First-principles data

Ag2 Au4 In3 in C2/m by DFT (PBEsol) => calculated energy band gap 0.00 eV
In2 O4 Yb1 in C2/m, sheared by +4.5% between the [0001] and [1-100] axes by DFT (r2SCAN) (remark: doubtful: two programs disagree under PBEsol; 4f levels left out) => calculated energy band gap 0.97 eV